Computed values

crystal & symmetry & case & theory & remark & result \\
\hline
gallium arsenide & - & V$_\text{As}$-Be$_\text{Ga}$, net spin 0 μB at charge +2 and 1 μB at charge +1 & HSE06 hybrid DFT & one charge is never the lowest (negative U); such barriers missed their lab check, and real ones can be far lower & nonradiative electron capture barrier in the Marcus approximation, charge state +2 before capture 0.09 eV; Marcus barrier height for hole trapping at the defect with charge +1 0.01 eV \\
the reactant complex of the gas-phase reaction MoO2(acac)2 + cyclo[NHSiH2NHSiH2] → MoO(cyclo[NSiH2NHSiH2])(acac)2(OH) & - & singlet; second reactant: a molecular model of a silazane ring of two Si; surface modeled: silicon nitride; acac: acetylacetonate & ωB97M-V//ωB97X-D3(BJ) & not checked against measurements; a structure keeps a stray imaginary mode & H(298 K) − ΣH(free reactants, 298 K) -32.4 kJ mol⁻¹ \\
aluminum & Fm-3m & oxygen interstitial at the 60-degree dislocation with a 1/2⟨110⟩ Burgers vector, Burgers vector 1/2⟨110⟩, line along ⟨110⟩, glide plane (111), one defect per 8.5 Å of line & DFT (PBEsol) & the same calculation in r2SCAN missed its lab check & E$_{b}$ to the dislocation, positive if attractive 0.14 eV \\
atomic Cl adsorbed on Si-terminated PtSi(011) (axes b < a < c) precovered with 4.4 PF$_{3}$ per nm² & - & 1.58 nm² cell & RPBE//rev-vdW-DF2 & the same calculation in rev-vdW-DF2 missed its lab check on clean surfaces; the layer has a lower arrangement that the search missed; the search may have missed a lower arrangement of the layer & E$_{ads}$ (negative if bound) -3.20 eV \\
amorphous Ga-Zn oxide (Ga:Zn = 2:1) & - & O atom (neighbours Zn at 1.88 Å (which has 4 O), Zn at 1.91 Å (4 O), Zn at 1.95 Å (5 O); 2.32 Å from the defect) at an O vacancy (charge 0; the missing O was bonded to 2 Ga and 2 Zn; nearest metals Ga at 1.4 Å, Ga at 1.6 Å, Zn at 2.1 Å, Zn at 2.6 Å and Ga at 3.4 Å), 1 eV broadening, energy scale calibrated to ZnO's measured peak & r2SCAN with half a core hole & not checked against measurements; a learned potential made the glass & absolute height of the 1st of 4 peaks in the oxygen K-edge absorption spectrum 1.22 Mb; O K-edge XAS peak cross-section (peak 2 of 4) 0.62 Mb; photoabsorption cross-section σ at the 3rd of 4 O K-edge peaks 0.64 Mb; O K-edge absorption cross section at the 4th of 4 peaks 0.56 Mb \\
the reaction Ru(MeCp)2* + O* → Ru(MeCp)* + cyclo[C(CH3)(O)CHCHCHCH]* on Ru(0001) precovered with 7.5 O per nm² & - & 1.59 nm² cell & r2SCAN+rVV10//rev-vdW-DF2 & the same calculation in rev-vdW-DF2 missed its lab check on clean surfaces' barriers; only an estimate, as no saddle converged; the clean surface's cell may differ in width; the clean surface's value is doubtful; it binds differently on the clean surface & TS energy shift, covered minus clean surface, gas-referenced 2.09 eV \\
amorphous In-Ga-Zn oxide (In:Ga:Zn = 10:1:1) & - & O atom (bonded to 3 In; 2.82 Å from the defect) at an O vacancy (charge +2; the missing O was bonded to 3 In and 1 Ga; nearest metals Ga at 2.2 Å, In at 2.3 Å, In at 2.8 Å and Ga at 3.9 Å) & HSE06 on r2SCAN geometries & such values missed their lab check; a learned potential made the glass; includes a lasting rearrangement of the glass & C_Q(¹⁷O) -4.95 MHz \\
Co substituting for Al at the coincidence interface of Al-terminated θ-CuAl2(001) with Ti(0001) & - & substituting for Al 0.8 Å from the interface plane, one solute atom per 1.08 nm², matched at 3:15 surface cells, rotated by 15°, Ti strained by 0.1% and -3.6% & r2SCAN meta-GGA & not checked against measurements; an idealized interface, with no sites tried inside the Ti; the partner has distorted; may depend strongly on the coverage; the host has moments that may be an artifact; the interface was relaxed in a higher electronic state & segregation energy relative to a substitutional site in bulk CuAl$_{2}$ (negative = favorable segregation) -0.61 eV \\
RhH(PF$_{3}$)$_{4}$(a) → Rh(PF$_{3}$)$_{4}$(a) + H(a) on the Rh(111) surface with a preadsorbed hydrogen density of 7.6 atoms/nm² & - & 1.57 nm² cell & r2SCAN+rVV10//rev-vdW-DF2 & the same calculation in rev-vdW-DF2 missed its lab check on clean surfaces' barriers; the slab's lower magnetic state isn't used & activation energy from the adsorbed reactant 0.17 eV; E$_{TS}$ − E(gas-phase reactant) -2.35 eV \\
amorphous Ga-Zn mixed oxide with a molar Ga-to-Zn ratio of 5:1 & - & defect-free & LAK ΔSCF on r2SCAN geometries & such values missed their lab check; a learned potential made the glass & shift of the mean BE(O 1s) − BE(Zn 2p) versus crystalline ZnO, maximum over 8 quenched samples 0.13 eV; 1σ variation of the shift in mean ΔBE(O 1s − Zn 2p) across 8 quenched models 0.09 eV \\
NH$_{2}$/H-terminated Si(100)-(2×1) (one of each per dimer, all NH$_{2}$ on the same side of the dimer row) & - & F atom (in F4S, which has no bond to the surface; bonded to S; one of 2 alike) of reacted SF6 (split into F4S (with no bond to the surface) and 2 × F (on Si)), coverage 0.85 per nm² & r2SCAN ΔSCF on r2SCAN+rVV10 geometries & not checked against measurements; other products may be lower; less sure, as electrons probably drifted into a level that the hole pulls down & E$_{B}$(F 1s) − E$_{B}$(F 1s, F bonded to S in SF$_{6}$ gas) -2.47 eV; final-state term of ΔBE(F 1s) vs. gas-phase SF$_{6}$ (reference F bonded to S) -2.04 eV \\
bare Ge(100) in the p(2×2) buckled-dimer reconstruction & - & Mo atom (in MoO2; bonded to 2 O, and to 2 Ge of the surface) of the adsorbed product of the step MoO2Cl* → MoO2* + Cl* (earlier: MoO2Cl2 dissociates at its bond to Cl), coverage 0.78 per nm² & r2SCAN+rVV10 & the product may have lower forms & min. Mo-O bond distance 1.69 Å; largest bond length d(Mo–O) 1.88 Å; smallest r(Mo–Ge) to a substrate atom 2.43 Å; Mo-Ge bond length to surface (max) 2.55 Å; vertical distance above the highest heavy atom of the adsorbate-free surface 0.6 Å \\